{"compound": "monoclinic FeMoO4 (iron molybdenum oxide)", "space_group": "P2/c, no. 13", "method": "r²SCAN+U", "largest atomic moment [μB]": 3.40, "magnetisation [T]": 0.00, "lead of parallel spins over the best other order [meV per magnetic atom]": -9}
{"compound": "CoTiW2S6", "space_group": "P63", "method": "r²SCAN+rVV10", "volume [Å³/atom]": 16.3}
{"compound": "orthorhombic Mn2CoGe (manganese cobalt germanide)", "space_group": "Imm2, no. 44", "method": "r2SCAN", "gain of a spin spiral over the lowest collinear order [meV per magnetic atom]": 0.0, "twist of the spin spiral [° per nm]": 0, "angle from collinear of the spiral's nearest spins that turn [°]": 0.00, "share of a twist's cost that competing couplings take away [%]": 50}
{"compound": "cubic LiHfMnH6 (lithium hafnium manganese hydride)", "space_group": "F-43m, no. 216", "system": "(110) surface, spin-paired calculation", "method": "r2SCAN", "surface energy [J/m2]": 1.45}
{"compound": "rhombohedral Mn2GeSe5", "space_group": "R-3m, no. 166", "method": "r²SCAN+rVV10", "volume [Å³/atom]": 21.3}
{"compound": "monoclinic TaPd2Se4 (tantalum palladium selenide)", "space_group": "P2_1/m, no. 11", "method": "r²SCAN+rVV10", "density [g/cm³]": 8.58, "energy above competing phases [meV/atom]": 138, "cohesive energy [eV/atom]": 4.53, "states at Fermi level [per eV per atom]": 0.55}
{"compound": "monoclinic CuCd3Os4O14 (copper cadmium osmium oxide)", "space_group": "C2, no. 5", "method": "r²SCAN+U", "volume [Å³/atom]": 11.8}
{"compound": "rhombohedral Fe3C (iron carbide)", "space_group": "R-3c, no. 167", "method": "r²SCAN with spin-orbit coupling in second variation", "orbital moment of the most magnetic atom in r2SCAN [μB]": 0.048}